Simulation summary

compound, space group, case, method, remark, effective activation energy for Ta-vacancy-mediated diffusion in the basal plane at 300 °C (formation + migration) [eV], "Q_eff for basal-plane diffusion via divacancies at 300 °C, E_f + E_m [eV]", effective activation energy for Ta interstitial-mediated diffusion in the basal plane at 300 °C (formation + migration) [eV]
Ta2Si, I4/mcm, 0.2 at.% excess Si, RPBE + dilute-defect thermodynamics, the same calculation in r2SCAN missed its lab check on diffusion in compounds, 4.51, 6.92, 9.30